Simulation summary

According to r2SCAN+rVV10, rhombohedral PtTe (R-3m) has a lowest plasma frequency of any direction of 4.91 eV, a highest plasma frequency of any direction of 6.64 eV, a root-mean-square Fermi velocity of 8.63 10⁵ m/s, a resistivity times mean free path of 11.7 10⁻¹⁶ Ω m², a resistivity times mean free path, along the best axis of 10.1 10⁻¹⁶ Ω m² and a resistivity times mean free path, along the worst axis of 17.4 10⁻¹⁶ Ω m².
At the r2SCAN+rVV10 level, tetragonal CoAl<sub>3</sub>Te (P4/nmm) shows a volume of 19.5 Å³ per atom.
According to hybrid DFT (HSE06), B2AsP (R3m) has a calculated band gap of 1.76 eV.
At the r2SCAN+U level, Li4Co3Ti2O9 (C2/m) shows an energy of formation of -2.30 eV per atom.
At the DD-r2SCANH with spin-orbit coupling level, rhombohedral Ba<sub>3</sub>SiO (R-3c) shows an excess of the least direct gap over the band gap by DD-r2SCANH of 0.00 eV.
According to the Bethe-Salpeter equation (on r2SCAN's bands), hexagonal CsH (P-6m2) has a binding energy of the lowest singlet exciton by the Bethe-Salpeter equation of 0.523 eV and a height of the first bright exciton above the lowest singlet of 0.000 meV.
At the r2SCAN+rVV10 level, tetragonal Li<sub>2</sub>SiN<sub>2</sub> (I-42d) shows an energy of formation of -1.11 eV per atom.
According to r2SCAN+rVV10, trigonal Li<sub>2</sub>HfP<sub>2</sub> (P-3m1) has a density of 5.08 g/cm³, an energy above competing phases of -33 meV/atom, a cohesive energy of 4.46 eV/atom and a states at Fermi level of 0.03 per eV per atom.
According to r2SCAN+rVV10, tetragonal RbCrSe (P4/nmm) has an energy of formation of -0.72 eV per atom.
According to HSE06 (with r2SCAN's spin-orbit coupling added), trigonal Mg<sub>2</sub>WTe<sub>2</sub>Cl<sub>4</sub> (P3m1) (gap: HSE06, wavelength: 589, thickness: 500) has a calculated band gap with spin-orbit coupling of 1.01 eV and a calculated excess of the least direct gap over the band gap with spin-orbit coupling of 0.00 eV.
At the r2SCAN+rVV10 level, BaGe3Se6 (P1) shows a net moment of 0.00 μB per atom.
At the DFT-PBEsol level, orthorhombic CaTi<sub>3</sub>Sb<sub>4</sub> (Fmmm) shows an energy of formation of -0.69 eV per atom.